DFT results

Within DFT (PBEsol), Al6AuLa2Ge4 (R-3m) is found to have a formation energy per atom of -0.5 eV atom⁻¹.